{"compound": "Ba3Fe2PbO9", "space_group": "P-3m1", "method": "PBEsol+DMFT", "remark": "not the ground state", "largest screened d-shell local moment in the paramagnetic phase [Bohr magnetons]": 3.812, "largest instantaneous d-electron local moment [Bohr magnetons]": 3.969}
{"compound": "Au2AgPd7Sn2", "space_group": "Cm", "method": "r²SCAN+rVV10", "theoretical bandgap [eV]": 0.00}